DFT results

HfO₂ [Pca2₁], potassium-for-hafnium substitution, Δμ_i = 0 for all elements, relative to the elemental phases by r2SCAN with HSE06 band edges (remark: not converged with the cell's size; not checked against measurements) -> energy of defect formation with the Fermi level at the gap centre 7.99 eV, ground-state defect charge for E_F − E_V = E_g/2 -3 e
beta-Ga₂O₃ [C2/m], silicon-for-gallium substitution, charge +1, on the Ga site with 4 O at 1.84 to 1.87 Å, atom: O with 1 Si at 1.66 Å and 1 Ga at 2.07 Å, 1.7 Å from the defect by HSE06 ΔSCF on r2SCAN geometries (remark: such values missed their lab check) -> O 1s binding energy shift with respect to the corresponding site in the pristine bulk 0.70 eV, O 1s core-level binding energy shift relative to the average over O sites in the perfect crystal 0.80 eV
LiAg2Ge [Fm-3m], r2SCAN structure by LAK -> ρ₀λ product (constant mean free path approximation) 11.6 ×10⁻¹⁶ Ω m²
the gas-phase dissociative ionization e⁻ + Ru(PhEt)(chd) → Ru(PhEt) + chd⁺ + 2 e⁻, PhEt: ethylbenzene, chd: 1,3-cyclohexadiene by r2SCAN-D4//ωB97X-D3(BJ) (remark: not checked against measurements; the double hybrid and the other functionals disagree) -> 0 K thermochemical threshold energy 11.47 eV
tetragonal polymorph of HfO₂ (P42/nmc) with titanium replacing 3.12% of the host cations, fully relaxed Hf₃₁TiO₆₄ supercell, one special quasi-random structure by DFT-PBEsol (remark: not checked against measurements) -> calculated VBM–CBM gap (counting any defect levels) 3.52 eV
gas-phase reaction AlBr3(NHMe2) → AlBr3 + HNMe2 by a collision-limit estimate on ωB97M-V//PBE0-D3(BJ) (remark: not checked against measurements) -> log10 k_∞ (s⁻¹), upper bound, 200 °C -0.8, log10 k_∞ (s⁻¹), upper bound, 300 °C 2.6, log10 k_∞ (s⁻¹), upper bound, 400 °C 5.0
amorphous In-Ga-Zn-O (In:Ga:Zn = 2:1:2), H atom (neighbours Zn at 1.74 Å (which has 4 O), Zn at 1.95 Å (4 O); nearest O at 2.37 and 2.44 Å) with the most spin in its sphere at interstitial H (charge 0; as H on metal; nearest metals Zn at 1.7 Å, Zn at 2.0 Å, In at 3.1 Å, Ga at 3.1 Å and Zn at 3.3 Å) by LAK on r2SCAN geometries (remark: a learned potential made the glass; the structure isn't a minimum in HSE06; this form is never the stable one in HSE06) -> ¹H Fermi contact hyperfine coupling 718 MHz, ¹H hyperfine coupling tensor principal component (smallest in magnitude) 716 MHz, ¹H hyperfine coupling tensor principal component (intermediate in magnitude) 717 MHz, ¹H HFCC (largest-magnitude principal component) 720 MHz
dissociation of gaseous AuF into Au and F atoms by PBE0-D3(BJ)//ωB97X-D3(BJ) (remark: not checked against measurements) -> bond dissociation energy at 0 K 2.89 eV